Computed values

Crystal	Case	Theory	Remark	Result
Si dangling bond (backed by two O and one Si) with added S near the interface of SiO2 on Si(001) (model 2)	z = 0.9 Å into amorphous SiO2, with z = 0 at interface 1	r2SCAN	one site in one model; a nearby site is lower; a lower state of another sort isn't counted; the site was built around H, so may be tight; a lower structure may be missing; the passivant also bonds to other atoms; includes a wider rearrangement of the stack; not checked against measurements	E_bind of S (isolated-atom reference, positive = stable against loss of the atom), same charge -1 with and without the atom 4.96 eV
an O vacancy with added S near the interface of amorphous HfO2 on amorphous InGaZnO4	5.7 Å into the amorphous HfO2 from interface 1	r2SCAN	one site in one model; a lower structure may be missing; the defect moves or rebonds away from this site; includes a wider rearrangement of the stack; its depth differs with its charge; not checked against measurements	E_bind of S (isolated-atom reference, positive = stable against loss of the atom), same charge +2 with and without the atom 2.42 eV
V_O with added S near the a-HfO2/a-InGa3Zn2O8 interface	z = 0.7 Å into amorphous InGa3Zn2O8, with z = 0 at interface 1	HSE06	one site in one model; a nearby site is lower; a lower state of another sort isn't counted; a lower structure may be missing; includes a wider rearrangement of the stack; an unsure charge correction; not checked against measurements	S binding energy with E_F at the valence band edge of a-InGa3Zn2O8 (free-atom reference, positive = bound) 13.18 eV; E_bind of S (isolated-atom reference, positive = stable against loss of the atom), E_F at mid-gap of amorphous InGa3Zn2O8 7.46 eV
an As dangling bond (backed by one As, one Ga and one In) with added S near the interface of Al2O3 on As-terminated In0.5Ga0.5As(001)	0.9 Å into the In0.5Ga0.5As from interface 1, the upper As-terminated (001) face of In0.5Ga0.5As against Al2O3	r2SCAN	one site in one model; the site was built around H, so may be tight; a lower structure may be missing; the passivant also bonds to other atoms; not checked against measurements	E_bind of S (isolated-atom reference, positive = stable against loss of the atom), same charge -1 with and without the atom 3.94 eV; binding energy with respect to free atomic sulfur (positive if favorable) for a Fermi level at the In0.5Ga0.5As valence band edge 3.94 eV; energy cost of removing the bound S as a free atom with E_F at mid-gap of In0.5Ga0.5As 3.94 eV; binding energy relative to an isolated S atom with the Fermi level at the conduction band minimum of In0.5Ga0.5As (positive = bound) 3.94 eV